Compound; Case; Functional; Remark; Result
Si0.5Ge0.5(100)-(2×1), with one Cl on each dimer atom; "etch step (*Si)2SiCl2 → the surface without it + SiCl2(g) (SiCl2 leaving; once the site has reacted with 1 HCl), at the Si that starts bonded to Cl at 2.06, Cl at 2.07, Si at 2.36 and Si at 2.38 Å, whose 2.36 Å bond breaks, whose 2.38 Å bond breaks, 1.22 nm² cell"; r2SCAN+rVV10; "includes the strain of a crowded layer; one random arrangement of the alloy; other bonds change too"; "zero point correction to the reaction barrier -0.06 eV; ΔE_ZPE to the separated products -0.09 eV"
H adatom on the Ru(10-15) surface with an initial Si areal density of 17.7 nm⁻²; supercell area of 1.35 nm²; rev-vdW-DF2; "the surface itself rearranges; the layer rearranges into a lower form than its reference; the layer is metastable"; closest H(ads)–Si(surf) contact 1.50 angstrom
beta-Ga2O3; N–Li complex (N_O–Li_Ga), charge +1, spin 1, on the Ga site with 4 O at a mean 1.84 Å and the O site with 3 Ga at a mean 1.91 Å, about C1 symmetry, nucleus: Ga with 4 O at 1.83 to 1.85 Å, 3.99 Å from the atom with the most spin; r2SCAN on HSE06 geometries; "the isotropic part lacks core polarization; in a test radical the isotropic part was over 25% off the all-electron value"; "isotropic hf interaction constant a of ⁶⁹Ga 6.29 MHz; anisotropic part (A∥ − a_iso)/2 of the ⁶⁹Ga hyperfine interaction 0.78 MHz"
model 2 of the amorphous SiO2/amorphous InGaZnO4 heterostructure; "In atom (bonded to 1 N at 2.07 Å and 4 O at 2.12 to 2.21 Å; bonded to the added N; 1.2 Å into the amorphous InGaZnO4 from the interface) at an O vacancy with 2 N in place of 2 O beside it (charge 0; 2.6 Å into the amorphous InGaZnO4 from the interface) in a stack"; r2SCAN ΔSCF on HSE06 geometries; "atoms' shifts narrowly missed their lab check; one small model of the interface; includes a wider rearrangement of the stack; atoms move off their sites"; ΔBE(In 3d) vs. the interior mean of defect-free amorphous InGaZnO4 -0.15 eV
diffusion of the pair of substitutional Ti and a vacancy on Si sites along the coincidence interface of tetragonal MoSi2(110) with Ti-terminated TiN(111); matched at 4:9 surface cells, rotated by 0.1°, TiN strained by 0.9% and 0.6%; RPBE; "the same calculation in r2SCAN missed its lab check; an idealized interface"; "ΔE_m ([-111]) 2.01 eV; E_m in the plane, perpendicular to [-111] 2.01 eV; migration barrier along the easiest direction, referenced to bulk 0.97 eV; migration barrier in the easiest direction minus the bulk's, plus the segregation energy 0.20 eV"
HfSiO4 glass; reaction Si-O + CH3OH → Si-OCH3 + H-O of one molecule with one Si-O bond, for one 1.62 Å Si–O bond chosen for a low-energy transition state, attacked Si bonded to 4 O, leaving O bonded to 1 Si and 2 Hf at 93° and 171° to that bond; PBE0-D3(BJ) on r2SCAN+rVV10 geometries; "a learned potential made the glass; the highest of 2 saddles; the attacked bond doesn't fully break; a higher saddle may lie on the way"; calculated band gap E_g at Γ for the transition structure 6.13 eV
gallium nitride GaN; vacancy–In complex (Vac_N–In_Ga), charge +2, spin 1/2, about Cs symmetry, nucleus: Ga with 4 N at 1.94 to 1.95 Å, 3.29 Å from the atom with the most spin, mean of 2 alike; r2SCAN on HSE06 geometries; -; Voronoi spin population of the atom 0.004 electrons
amorphous SiO2 of ordinary density, built by bond switching; reaction Si-O + H2 → Si-H + H-O of one molecule with one Si-O bond, at one 1.62 Å bond picked for a low transition state, with the attacked Si bonded to 4 O, and the leaving O to 2 Si at an angle of 122° to the bond; r2SCAN+rVV10; "the glass is a bond-switching model; the attacked bond doesn't fully break"; "ZPE(TS) − ZPE(free gas) − ZPE(empty glass) 0.11 eV; ZPE-corrected minus uncorrected reaction energy (both measured from the free gas and the empty glass) 0.27 eV"
splitting of chemisorbed CH3CH(CH3)NCHCH3 into adsorbed CH3CH(CH3)NCCH3 and a hydrogen adatom on Al-terminated NiAl(100); -; rev-vdW-DF2; -; "r(C···H) of the scissile bond in the transition structure 1.50 angstrom; magnitude of the imaginary frequency at the transition state in the rigid-slab approximation 702 cm^-1; net atomic Bader charges summed over the adsorbate in the transition state -1.58 e; ZPVE correction to the forward barrier height -0.15 eV"
amorphous SiOₓ with x = 1.5 (modelled as Si44O66); reaction Si-Si + HCl → Si-Cl + H-Si of one molecule with one Si-Si bond, at one 2.37 Å bond picked as typical, with the attacked Si bonded to 3 O and 1 Si, and the leaving Si to 2 O and 2 Si at angles of 99°, 109° and 117° to the bond; transition-state theory on r2SCAN+rVV10; "not checked against measurements; the glass is a bond-switching model; other bonds change too; no tunnelling or back reaction"; "log10 of the frequency factor in s⁻¹ at 25 °C, zero-point term included 13.5; log10 rate coefficient (s⁻¹, molecule already at the bond, 400 °C) 5.0; base-10 logarithm of the per-bond reaction rate in s⁻¹ under equilibrium with the gas phase (p = 1 bar, T = 400 °C) -8.9; log10 of the frequency factor in s⁻¹ at 400 °C, zero-point term included 13.1; log10 rate coefficient (s⁻¹, molecule already at the bond, 900 °C) 8.3; base-10 logarithm of the per-bond reaction rate in s⁻¹ under equilibrium with the gas phase (p = 1 bar, T = 900 °C) -2.7"
amorphous ternary oxide containing indium and gallium in a mole ratio of 1 to 5; "Ga atom (bonded to 4 O; 2.46 Å from the defect) at interstitial H (charge -1; as a hydroxyl; nearest metals Ga at 2.5 Å, Ga at 2.5 Å, Ga at 2.6 Å, Ga at 2.6 Å and Ga at 2.9 Å)"; LAK on r2SCAN geometries; "such values missed their lab check; a learned potential made the glass; metals trap two of the electrons, and in HSE06 such forms are almost never as stable as charge +1; includes a lasting rearrangement of the glass"; quadrupole interaction constant C_Q of the ⁷¹Ga nucleus 30.1 MHz
the reaction MoOCl4* → MoOCl3* + Cl* on Si-terminated Mo3Si(110) precovered with 8.9 Si per nm²; 1.35 nm² cell; r2SCAN+rVV10//rev-vdW-DF2; "the same calculation in rev-vdW-DF2 missed its lab check on clean surfaces' barriers; no saddle, as the path falls straight to the products; the top lies below the separated reactants or products"; barrier along the proposed path, relative to the gas-phase reactant -2.86 eV
amorphous ternary oxide containing indium and zinc in a mole ratio of 1 to 1; O atom (bonded to 2 In and 3 Zn at 1.91 to 2.43 Å), defect-free quenched configuration #5; LAK on r2SCAN geometries; "such values missed their lab check; a learned potential made the glass; the sign means little, as η is near 1"; ¹⁷O QCC (C_Q) -1.56 MHz
Cu replacing Sc at the Σ = 3 (112)[1-10] symmetrical tilt grain boundary in Cu3Au-type Al3Sc; boundary loaded with 0.61 solute atoms per nm²; r²SCAN; not checked against measurements; segregation energy from the same sort of site in bulk Al3Sc (negative if bound) at the most stable site -1.48 eV
near-interface interstitial H atom in the pseudomorphic Al0.5Ga0.5N-on-GaN(0001) stack; depth 5.1 Å in GaN from interface 2 (N-polar (000-1) GaN/Al0.5Ga0.5N), q = +1: bonded to 1 N, q = -1: bonded to 3 Ga; r²SCAN; "one site in one model; one charge is only metastable; its depth differs with its charge; the same calculation in HSE06 missed its lab check"; E_t − E_v (+1/0), GaN 3.12 eV
Si(110), with one F on each top Si atom; etch step F2(g) → F (on the site's neighbour Si) + F (on the site's own Si), with the surface's Si-Si parted (the first reaction of F2 near the Si-Si back bond of (*Si)(*SiF)2SiF), 1.25 nm² cell; r2SCAN+rVV10; so low a frequency is only rough; TS imag. freq. (lower limit) 129 cm^-1